{"compound": "niobium disulfide", "system": "two-dimensional structure, 2L, parallel, top-layer S over bottom-layer Nb", "method": "rVV10", "density of states within about 0.2 eV of the Fermi level [states/eV per atom]": 0.648, "binding energy of the two layers [J/m²]": 0.418}
{"compound": "TaS2", "system": "sheet, two layers, turned 180°, S over S", "method": "LDA", "density of states within about 0.2 eV of the Fermi level [states/eV per atom]": 0.757}